Simulation summary

- low-density non-crystalline InGaZnO4 (mass density 5.53 g/cm³), In atom (bonded to 5 O at 2.01 to 2.20 Å), defect-free, quenched sample 4: HSE06 on r²SCAN geometries (remark: such values missed their lab check, which had only other elements; a learned potential made the glass) quadrupole coupling C_Q of ¹¹⁵In -147 MHz